hexagonal Mg₁₄NaV in No. 187, biaxially strained by -0.8% in the (0001) plane | PBEsol | ε⊥ (normal to the (0001) plane) 0.444 %
rhombohedral Ge₄SSnTe₄ in No. 160, biaxially strained by +0.8% in the (0001) plane | rev-vdW-DF2 | ε⊥ (normal to the (0001) plane) -0.810 %
hexagonal CoMnTe₄Zr₁₂ in No. 189, biaxially strained by +2% in the (0001) plane | LDA | ε⊥ (normal to the (0001) plane) -1.581 %
SiO2 in P6222, -2.4% biaxial strain in the (0001) plane | PBEsol | ε⊥ (normal to the (0001) plane) 2.789 %
HgZn2S3 in P3m1, +1% biaxial strain in the (0001) plane | r²SCAN | ε⊥ (normal to the (0001) plane) -0.668 %
Nb2SSe2Te in P3m1, -0.5% biaxial strain in the (0001) plane | PBE+D3(BJ) | ε⊥ (normal to the (0001) plane) 0.256 %
Hf2ZrTiSe8 in P-3m1, +2.4% biaxial strain in the (0001) plane | r2SCAN+D3(BJ) | ε⊥ (normal to the (0001) plane) -1.175 %
hcp Re in P63/mmc, -0.75% biaxial strain in the (0001) plane | PBEsol | ε⊥ (normal to the (0001) plane) 0.484 %
trigonal PtSe₈Sn₃ in No. 164, biaxially strained by -0.8% in the (0001) plane | r2SCAN+rVV10 | ε⊥ (normal to the (0001) plane) 0.982 %
hexagonal CuSbSr in No. 194, biaxially strained by +1% in the (0001) plane | r²SCAN | ε⊥ (normal to the (0001) plane) -0.693 %
W3MoSe6Te2 in P3m1, +0.75% biaxial strain in the (0001) plane | PBE+D3(BJ) | ε⊥ (normal to the (0001) plane) -0.302 %
trigonal SSeW in No. 164, biaxially strained by +1.5% in the (0001) plane | PBE+D3(BJ) | ε⊥ (normal to the (0001) plane) -0.515 %
trigonal Bi₂SeTe in No. 156, biaxially strained by +0.75% in the (0001) plane | PBE+D3(BJ) | ε⊥ (normal to the (0001) plane) -0.847 %
VSn2S6 in P-3m1, -2% biaxial strain in the (0001) plane | PBE+D3(BJ) | ε⊥ (normal to the (0001) plane) 1.727 %
rhombohedral CNTaZr in No. 160, biaxially strained by +1.5% in the (0001) plane | PBE | ε⊥ (normal to the (0001) plane) -1.119 %
α-CW₂ in No. 164, biaxially strained by +1.6% in the (0001) plane | PBEsol | ε⊥ (normal to the (0001) plane) -1.490 %